When CdHgSe2 (space group P4/mmm) is calculated with RPA@r2SCAN, the E_mix (ref. CdSe and HgSe, both Fm-3m) is 2.842 meV atom⁻¹.
We ran PBEsol on NbRuAs (niobium ruthenium arsenide) (space group F-43m) and found that its static ε_r is 36.1.
We ran PET-MAD-S 1.6+D3(BJ) (machine-learned potential) on MgHg2Cl6 (magnesium mercury chloride) (space group C2/m) and found that its formation energy per atom is -1.27 eV per atom.
When Ag3TeF (space group R3) is calculated with PBEsol, the formation energy per atom is -0.38 eV per atom.